{"compound": "BP (F-43m) with Ge on 6.25% of the P sites (2.7×10²¹ cm⁻³)", "system": "periodic array of neutral dopants, at the undoped r2SCAN lattice, no spin-orbit coupling", "method": "HSE06 on r²SCAN geometries", "remark": "this method missed its lab check", "theoretical shift in bandgap energy from the undoped to the doped crystal (host-like band edges) [eV]": -0.266}